{"compound": "Ni2TaGa", "space_group": "Fm-3m", "system": "(111) facet, no spin", "method": "r2SCAN+rVV10", "E_vac − EF [eV]": 4.94}
{"compound": "PrNiSi2", "space_group": "Cmcm", "system": "(111) facet, no spin", "method": "DFT (PBEsol)", "E_vac − EF [eV]": 4.00}